Simulation summary

rhombohedral AlScMgO4 (R3m), (0001) biaxial strain, ε = +1% | RPBE | theoretical E_gap 4.30 eV